Compound, Case, Method, Remark, Result
corundum (Al2O3), "Fe-for-Al substitution (Fe(Al)), charge -1, spin 2, about C1 symmetry, nucleus: Al with 6 O at 1.82 to 1.99 Å, 3.16 Å from the atom with the most spin", r²SCAN on HSE06 geometries, -, quadrupole coupling eQVzz/h of ²⁷Al -3.17 MHz; net spin on the atom (in its Voronoi cell) 0.003 electrons
2H-AlN, "N self-interstitial (N(i)), charge -2, spin 1/2, about Cs symmetry, nucleus: Al with 5 N at 1.92 to 2.06 Å, 1.97 Å from the atom with the most spin", r²SCAN on HSE06 geometries, "this charge is never the stable one; the sign means little, as η is near 1", quadrupole coupling eQVzz/h of ²⁷Al 0.79 MHz